First-principles data

When an O atom (bonded to 1 Ga and 2 Zn; 2.93 Å from the defect) at interstitial H (charge -1; as H on metal; nearest metals Zn at 1.7 Å, Zn at 1.7 Å, In at 2.6 Å, Ga at 3.3 Å and Zn at 3.3 Å) in amorphous-phase InGaZnO4 is calculated with HSE06 on r2SCAN geometries (remark: such values missed their lab check; a learned potential made the glass; usually not the lowest form at this charge), the C_Q(¹⁷O) is 4.99 MHz.